a-Al2O3 with a surface OH coverage of 7.2 per nm², reaction [C4H9O3P]H* + HfCl4 → [C4H9O3P]HfCl3* + HCl at a full inhibitor layer of butylphosphonic acid (bound by BuPO3H2 + OH* → PC4H10O3* + H2O; 5.4 per nm²), 1.11 nm² cell | optB88-vdW//r2SCAN+rVV10 (remark: not checked against measurements; a product has no bond to the surface, and might desorb; one patch of a glass that a learned potential made; other bonds change too; the reference layer relaxed to a lower form; the slab has a lower form) | reaction energy from the separated reactants to the separated products 0.23 eV
the gas-phase dissociative electron attachment e⁻ + HCN → CH⁻ + N, parent molecule: hydrogen cyanide | PBE0-D3(BJ)//ωB97X-D3(BJ) (remark: not checked against measurements) | thermodynamic energy threshold E_thr at 0 K 8.22 eV
WAs2 (C2/m, No. 12), r2SCAN structure, axes b < c < a | PBEsol + Boltzmann transport with a constant mean free path (remark: the same calculation in r2SCAN missed its lab check; so anisotropic that a polycrystal's value can lie far from the mean) | Hall carrier density at 295 K from the absolute value of the average Hall coefficient 3.40 ×10²² cm⁻³ | Hall mobility per nanometre of carrier mean free path (T = 295 K) 0.842 cm² V⁻¹ s⁻¹
β-Si3N4(0001) (6.0 NH2/nm², 6.0 NH/nm²), Ti atom (in C9H21O3Ti; bonded to 3 O, and to N of the surface) of the adsorbed product of the step N-H* + Ti(OiPr)4 → N-Ti(OiPr)3* + iPrOH, coverage 0.67 per nm² | r2SCAN ΔSCF on r2SCAN+rVV10 geometries (remark: its lab check passed, but had no case like this; its calibration, in a metal, may not carry over; the product may have lower forms; less sure, as electrons probably drifted into a level that the hole pulls down; less sure for a transition metal in a compound) | Ti 2p3/2 BE (vs. E_vac of the adsorbate-free surface, one-point calibration to experiment) 460.91 eV
pristine W(110), reaction Hf(NMe2)4 → C8H23HfN4* + H* (by C-H scission; Hf(NMe2)4 = tetrakis(dimethylamido)hafnium) at a full inhibitor layer of iodoethane (bound by EtI → C2H4* + I* + ½ H2; 2.7 per nm²), 1.48 nm² cell | rev-vdW-DF2//r2SCAN+rVV10 (remark: not checked against measurements; the inhibitors move aside, over an unknown barrier) | ΔE‡ relative to the separated reactants 0.60 eV | transition-state energy relative to the adsorbed state 1.27 eV | shift of the transition-state energy by the inhibitor, inhibited less uninhibited surface, each at its best site 3.64 eV | reaction energy from the separated reactants to the adsorbed products 0.06 eV
AlN, defect pair of a vacancy on the Al sublattice and the H interstitial, charge -2, atom: N with 3 Al at 1.79 to 1.80 Å, 2.1 Å from the defect | r2SCAN ΔSCF (remark: such values missed their lab check) | N 1s core-level shift relative to the perfect crystal -2.55 eV | initial-state contribution to the N 1s core-level shift relative to the perfect crystal -2.45 eV | final-state contribution to the N 1s core-level shift relative to the perfect crystal -0.10 eV
NiLu (Pnma, No. 62), r2SCAN structure, axes b < c < a | r2SCAN + Boltzmann transport with a constant mean free path (remark: not checked against measurements) | Δρ⊥/ρ0 (orbital, averaged over three axes, Bλ = 100 T·nm) 1.0 % | Δρ⊥/ρ0 (orbital, averaged over three axes, Bλ = 1000 T·nm) 31 % | longitudinal orbital magnetoresistance Δρ/ρ at Bℓ = 100 T nm, averaged over three axes 0.68 % | longitudinal orbital magnetoresistance Δρ/ρ at Bℓ = 1000 T nm, averaged over three axes 18 %
gaseous SiBr3Cl | PBE0-D3(BJ) | bond length d(Si–Cl) 2.03 Å | bond length d(Si–Br) 2.19 Å
InGaZnO4 quenched into the amorphous state at 270 K ps⁻¹, O atom (bonded to 2 Ga and 2 Zn; 3.21 Å from the defect) at an O vacancy holding one H (charge +1; as H on metal; the missing O was bonded to 2 In and 2 Zn; nearest metals Zn at 1.8 Å, Zn at 1.8 Å, In at 2.6 Å, In at 2.7 Å and Ga at 2.8 Å) | HSE06 on r2SCAN geometries (remark: such values missed their lab check; a learned potential made the glass) | nuclear quadrupole coupling constant C_Q of ¹⁷O -2.37 MHz
vacancy-compensated Ca-doped zinc-blende AlN (18.8% of cation sites substituted, 6.25% of N sites vacant), stress-free, one quasi-random Al39Ca9N45 cell | r2SCAN+rVV10 (remark: not checked against measurements) | energy relative to the wurtzite-type (B4) structure 149.8 meV per formula unit
diamond cubic Si (Fd-3m), Al on Si's site next to Zn on Si's site, charge 0, spin 1/2, about Cs symmetry | DD-PBE0 on HSE06 geometries (remark: the cell is far too small for this state) | integrated spin density summed over all Al sites 0.01 electrons | integrated spin density summed over all Si sites 0.92 electrons | integrated spin density summed over all Zn sites 0.07 electrons
SbClBr⁺ formation from gas-phase SbClBr2 (e⁻ + SbClBr2 → SbClBr⁺ + Br + 2e⁻) | CCSD(T)//ωB97X-D3(BJ) (remark: not checked against measurements) | thermodynamic energy threshold E_thr at 0 K 10.91 eV
phosphosilicate glass (P/Si molar ratio 0.125, simulated as Si32P4O74), reaction Si-O + H2 → Si-H + H-O of one molecule with one Si-O bond, at one 1.63 Å bond picked as typical, with the attacked Si bonded to 4 O, and the leaving O to 2 Si at an angle of 130° to the bond, with the molecule beside it, before it reacts | r2SCAN+rVV10 (remark: the glass is a bond-switching model) | separation between the Si under attack and the departing O 1.63 Å | distance between the attacked Si and the attacking H of the molecule 4.01 Å | r(attacking H···transferred H) 0.75 Å | separation between the departing oxygen and the hydrogen being transferred 3.27 Å
amorphous form of In2O3, O atom (bonded to 3 In; 2.46 Å from the defect) at interstitial H (charge -1; as a hydroxyl; nearest metals In at 2.6 Å, In at 2.7 Å, In at 2.7 Å, In at 3.2 Å and In at 3.2 Å) | LAK on r2SCAN geometries (remark: such values missed their lab check; a learned potential made the glass; it may ionize in a larger cell; metals trap two of the electrons, and in HSE06 such forms are almost never as stable as charge +1; includes a lasting rearrangement of the glass) | nuclear quadrupole coupling constant C_Q of ¹⁷O 2.48 MHz
GaN(0001), with NH2 on three in four of the top Ga atoms and NH3 on the rest, after replacing 2.9 NH2 per nm² by F, 1.05 nm² cell | HSE06//r2SCAN+rVV10 (remark: the polar slab has an unscreened field) | vacuum potential energy step change from the unmodified surface, relative to the deep-slab potential 0.50 eV
dissociation of an isolated Y(SiH3)Cl2 molecule into Y(SiH3)Cl and Cl⁻ upon capture of a free electron | r2SCAN-D4//ωB97X-D3(BJ) (remark: not checked against measurements) | thermodynamic energy threshold E_thr at 0 K 1.78 eV